First-principles data

crystal	case	theory	remark	Cl 2p3/2 binding energy shift relative to Cl bonded to Ti in gas-phase TiCl4 (work function of the adsorbate-free surface added) [eV]	initial-state component of the Cl 2p3/2 binding energy shift with respect to Cl bound to Ti in gaseous TiCl4, vacuum-referenced by adding the adsorbate-free surface's work function [eV]	final-state relaxation contribution to the Cl 2p3/2 chemical shift from chlorine bonded to titanium in the free TiCl4 molecule, vacuum-referenced by adding the adsorbate-free surface's work function [eV]
Mo(110), with half a layer of O in threefold hollows (2×1)	Cl atom (in Cl2Ti; bonded to Ti) of reacted TiCl4 (split into Cl2Ti (on Mo and O) and 2 × Cl (on Mo)), coverage 0.89 per nm²	r2SCAN ΔSCF on r2SCAN+rVV10 geometries	not checked against measurements; other products may be lower	-2.58	-0.72	-1.86